DFT results

BeTiB [P-6m2] / DFT (r2SCAN) / volume per atom: 9.7 Å3/atom
ScKTe2 [R-3m], temperature: 300 / self-consistent phonons (a learned potential corrected by r2SCAN+rVV10, on DFT's structure as the potential relaxed it when warm) / static ω_min in the supercell (SCPH, r2SCAN-corrected ML potential, T = 300 K): 34 cm^-1 / static frequency of the softest cell-doubling mode at 300 K (SCPH, r2SCAN-corrected potential): 34 cm^-1 / static-limit frequency of the softest q = 0 optical phonon at 300 K from SCPH with a machine-learned force field corrected to r²SCAN: 91 cm^-1 / SCPH anharmonicity parameter σ at T = 300 K with an interatomic potential corrected to the r2SCAN+rVV10 level: 0.23 / mean atomic volume at 300 K by SCPH with an r²SCAN-corrected machine-learned force field: 32.45 Å3/atom / vibrational free energy at 300 K from SCPH with an r2SCAN-corrected potential: -46.5 meV/atom